Q: What does r2SCAN give for GaIn₂Ca₂ (C2/m)?
A: The mean Bader charge (Ca) is 1.35 e, the mean Bader charge (In) is -0.93 e and the mean Bader charge (Ga) is -0.85 e.

Q: What does r²SCAN with spin–orbit coupling give for AuRb₅PoO₂ (P4/mmm)?
A: The valence spin splitting is 0.00 meV, the valence spin splitting coefficient α is 0.00 eV Å, the conduction spin splitting is 0.00 meV and the conduction spin splitting coefficient α is 0.00 eV Å.

Task: estimate the r2SCAN result for VTi₄B₆ (Cmmm).
Answer: elastic constant (C44) 209 GPa, elastic constant (C55) 242 GPa and elastic constant (C66) 219 GPa

Task: estimate the r²SCAN+U result for Fe₂MnF₈ (I4̄2m).
Answer: Neel temperature 287 K, mean field temperature 409 K, Curie Weiss temperature -461 K, magnon bandwidth 44 meV, fastest magnon speed 15 km/s and slowest magnon speed 12 km/s

Task: estimate the r2SCAN result for Be₄B₆O₁₂Se (I4̄3m).
Answer: quadrupole coupling size (B) 0.040 MHz, highest NQR line (B) 0.020 MHz, field gradient Vzz (O) -10.5 ×10²¹ V/m², field gradient's asymmetry (O) 0.54, quadrupole coupling size (O) 6.48 MHz and highest NQR line (O) 1.85 MHz

Task: estimate the r2SCAN result for La2Y (Pnma).
Answer: nearest neighbours (Y–Y) 3.67 Å and nearest neighbours (La–Y) 3.70 Å

Q: What does r2SCAN give for ScPdZnGa (F-43m)?
A: The mean Bader charge (Sc) is 1.52 e, the mean Bader charge (Pd) is -1.16 e, the mean Bader charge (Zn) is -0.27 e and the mean Bader charge (Ga) is -0.09 e.

Task: estimate the r2SCAN result for AlTiIr₂ (P4/mmm).
Answer: shear modulus 118 GPa, Young's modulus 306 GPa, Poisson ratio 0.29, density 13.4 g/cm³, hydrostatic bulk modulus 247 GPa and universal anisotropy index 0.25

Task: estimate the r2SCAN result for IrSr₄ (Fdd2).
Answer: nearest neighbours (Sr–Ir) 2.87 Å

Task: estimate the r2SCAN result for GaY₆S₅ (C2/m).
Answer: states at the Fermi level per eV per atom of its element (Y 4d) 0.51, states at the Fermi level per eV per atom of its element (Ga 4s) 0.003, states at the Fermi level per eV per atom of its element (Ga 4p) 0.25 and states at the Fermi level per eV per atom of its element (S 3p) 0.063

Task: estimate the r2SCAN result for Au₄SiP₈ (I4₁/a).
Answer: distance to the next valence band 0.06 eV

Q: What does r2SCAN give for Cu₂TeS (R3m)?
A: The daylight through a 10 nm film is 78 %, the width of hyperbolic range is 0.00 eV and the mean interband ε2 from 800 to 2500 nm is 17.